r²SCAN with half a core hole gives an O atom (neighbours Zn at 1.86 Å (which has 4 O), Zn at 2.01 Å (5 O), In at 2.12 Å (5 O), In at 2.27 Å (5 O); 2.72 Å from the defect) at an O vacancy (charge 0; the missing O was bonded to 2 In and 2 Zn; nearest metals In at 1.6 Å, Zn at 1.9 Å, In at 2.2 Å, Zn at 2.7 Å and In at 3.8 Å) in non-crystalline In-Zn oxide of metal composition In:Zn = 5:1 (remark: such values missed their lab check; a learned potential made the glass; it may ionize in a larger cell) a shift of the onset of the O K-edge absorption (relative to the same atom without the defect) of -0.10 eV and a shift of the centroid of the O K-edge absorption (relative to the same atom without the defect) of -0.13 eV. r²SCAN with half a core hole gives a hydroxyl's O at interstitial H (charge +1) in a-InGaZnO4 (low density, 5.53 g/cc) (remark: such values missed their lab check; a learned potential made the glass; some sites aren't minima in HSE06; some sites include a lasting rearrangement of the glass) a shift of the onset of the O K-edge absorption (relative to the same atom without the defect, mean over the 7 sites where it's bonded to 1 Ga and 2 Zn) of 2.27 eV, a shift of the onset of the O K-edge absorption (relative to the same atom without the defect, mean over the 6 sites where it's bonded to 2 In) of 1.90 eV, a shift of the onset of the O K-edge absorption (relative to the same atom without the defect, mean over the 5 sites where it's bonded to 2 In and 1 Zn) of 2.06 eV, a shift of the onset of the O K-edge absorption (relative to the same atom without the defect, mean over the 3 sites where it's bonded to 3 In) of 2.14 eV, a shift of the onset of the O K-edge absorption (relative to the same atom without the defect, mean over the 4 sites where it's bonded to 1 In and 1 Ga) of 1.78 eV and a shift of the onset of the O K-edge absorption (relative to the same atom without the defect, mean over the 3 sites where it's bonded to 1 In, 1 Ga and 1 Zn) of 2.13 eV.